We ran DFT (PBEsol) on the band of the O-H stretch of OH bonded to Si (2 modes per cell) at the reacting site after the step Hf-O-H* + HfCl4 → Hf-O-HfCl3* + HCl (earlier: HfCl4 binds at O-H and loses Cl as HCl, then H2O replaces the grafted group's Cl with OH, releasing HCl (three times)) on α-cristobalite SiO₂(101) with a single-silanol density of 4.9 nm⁻² (in-plane cell area of 1.6 nm²) (remark: not checked against measurements; the product may have lower forms) and found that its infrared intensity (per cell, field normal to the surface) is 14 km/mol.